Simulation summary

| Compound | System | Theory | Remark | Result |
|---|---|---|---|---|
| SiH3N(CH3)2 adsorbed on Co/Si-terminated CoSi(100) precovered with 2.6 acac per nm² | 1.56 nm² cell, acac: acetylacetonate | r2SCAN+rVV10//rev-vdW-DF2 | the same calculation in rev-vdW-DF2 missed its lab check on clean surfaces; it may split as it lands; the slab's lower magnetic state isn't used | adsorption energy ΔE_ads (exothermic negative) -0.39 eV |
| Mo(CO)6 surface species on a Mo5Si3(110) slab with silicon termination | - | rev-vdW-DF2 | this method missed its lab check | adsorption energy ΔE_ads (exothermic negative) -0.36 eV; formation energy (reference phases: Mo(s), CH4(g), H2O(g), H2(g)) 11.07 eV |
| CO2 adsorbed on Rh(211) with an O precoverage of 7.5 nm⁻² | in-plane cell area 1.07 nm² | RPBE//rev-vdW-DF2 | the same calculation in rev-vdW-DF2 missed its lab check on clean surfaces | adsorption energy ΔE_ads (exothermic negative) 0.06 eV |
| MoH2Cp2 adsorbed on Mo(321) precovered with 10.8 O per nm² | in-plane cell area 1.67 nm² | r2SCAN+rVV10//rev-vdW-DF2 | the same calculation in rev-vdW-DF2 missed its lab check on clean surfaces; an adsorbate's ring lies on the surface, and has nearly left its metal; an adsorbed state may be short-lived; it may split as it lands | adsorption energy ΔE_ads (exothermic negative) -1.86 eV; ΔΔE_ads vs. clean surface (positive = weaker binding) 3.21 eV |
| Ni(PF3)4 on Ni/Si-terminated NiSi(111) with 7.8 preadsorbed Ni atoms/nm² | in-plane cell area 1.54 nm² | rev-vdW-DF2 | this method missed its lab check on clean surfaces; an adsorbed state may be short-lived | adsorption energy ΔE_ads (exothermic negative) -0.75 eV |
| CH3 adsorbed on Ir(211) with an F precoverage of 12.8 nm⁻² | in-plane cell area 1.09 nm² | r2SCAN+rVV10//rev-vdW-DF2 | the same calculation in rev-vdW-DF2 missed its lab check on clean surfaces; the layer rearranges into a higher form than its reference, and a lower one may exist | adsorption energy ΔE_ads (exothermic negative) -2.12 eV; ΔΔE_ads vs. clean surface (positive = weaker binding) 0.61 eV |
| InMe3 adsorbed on Si(111), with one OH on each top Si atom | undissociated, 0.87 molecules/nm² | RPBE-D3//r2SCAN+rVV10 | not checked against measurements; an idealized termination; at best metastable, as a reacted form is lower in r2SCAN+rVV10 | adsorbate binding energy E_b (more negative = stronger binding) -0.61 eV |
| CH3OH adsorbate on Ru(0001) precovered with acetylacetonate (acac) at an areal density of 2.5 nm⁻² | 1.59 nm² cell, acac: acetylacetonate | r2SCAN+rVV10//rev-vdW-DF2 | the same calculation in rev-vdW-DF2 missed its lab check on clean surfaces | adsorption energy ΔE_ads (exothermic negative) -1.01 eV |
| Si2H6 on the Si-terminated (112) surface of tetragonal MoSi2 bearing 4.0 PF3 species per nm² | in-plane cell area 1.24 nm² | rev-vdW-DF2 | this method missed its lab check on clean surfaces; the surface itself rearranges; the layer rearranges into a lower form than its reference; an adsorbed state may be short-lived; the layer has a lower arrangement that the search missed; the search may have missed a lower arrangement of the layer | adsorption energy ΔE_ads (exothermic negative) -0.51 eV; ΔΔE_ads vs. clean surface (positive = weaker binding) -0.12 eV |
| SiH3N(CH3)2 adsorbed on Si-terminated PtSi(011) (axes b < a < c) precovered with 17.7 Pt per nm² | 1.58 nm² cell | rev-vdW-DF2 | this method missed its lab check on clean surfaces; an adsorbed state may be short-lived; it may split as it lands | adsorption energy ΔE_ads (exothermic negative) -1.28 eV; ΔΔE_ads vs. clean surface (positive = weaker binding) 0.10 eV |
| SiCl4 adsorbed on Si-terminated CoSi2(111) precovered with 2.7 Me-amd per nm² | 1.49 nm² cell, Me-amd: N,N'-dimethylacetamidinate | r2SCAN+rVV10//rev-vdW-DF2 | the same calculation in rev-vdW-DF2 missed its lab check on clean surfaces; the layer has a lower arrangement that the search missed | adsorption energy ΔE_ads (exothermic negative) -0.60 eV |
| Al(C2H5)3 adsorbed on the mixed aluminum/iridium-terminated (110) face of IrAl already covered with 6.8 chlorine atoms per square nanometer | in-plane cell area 1.02 nm² | rev-vdW-DF2 | this method missed its lab check on clean surfaces; an adsorbed state may be short-lived; it may split as it lands | adsorption energy ΔE_ads (exothermic negative) -1.32 eV |
| CoCl2 adsorbed on Al/Co-terminated CoAl(110) precovered with 6.6 CH3 per nm² | 0.91 nm² cell | RPBE//rev-vdW-DF2 | the same calculation in rev-vdW-DF2 missed its lab check on clean surfaces; the layer rearranges into a higher form than its reference, and a lower one may exist | adsorption energy ΔE_ads (exothermic negative) -0.65 eV |
| atomic N adsorbed on AlN(0001), with three F for every four top Al atoms | 1.00 adsorbates per nm² | HSE06-D3//r2SCAN+rVV10 | not checked against measurements; the slab has an unscreened polarization field; a bond of the surface opens | adsorbate binding energy E_b (more negative = stronger binding) -2.46 eV; adsorption energy relative to ½ N2 2.44 eV |
| benzotriazole adsorbed on bare monoclinic HfO2(-111) | undissociated, 0.76 molecules/nm² | ωB97M-V//r2SCAN+rVV10 | at best metastable, as a reacted form is lower in r2SCAN+rVV10 | adsorbate binding energy E_b (more negative = stronger binding) -1.87 eV |
| SiBrI3 on ZrSi2(021) (axes c < a < b), Si termination | - | r2SCAN+rVV10//rev-vdW-DF2 | the same calculation in rev-vdW-DF2 missed its lab check; an adsorbed state has a lower form, perhaps behind a barrier; some starts fell apart, so it may be short-lived | adsorption energy ΔE_ads (exothermic negative) -0.70 eV; formation energy w.r.t. HBr(g) + SiH4(g) + HI(g) + H2(g) -3.54 eV |